## C20H12O5W (P-1)
r2SCAN+rVV10 results
V_zz at the W nucleus: 19.0 ×10²¹ V/m²
η_Q(W): 0.42